Calculated properties

AlPS$_{2}$Se$_{2}$(201) surface [C2, #5] was studied in r2SCAN meta-GGA, where its surface energy per unit area equals 0.0 J/m^2.
AlPt$_{6}$Ti [Fm-3m, #225] was studied in r2SCAN meta-GGA, where its incompressibility equals 254 GPa.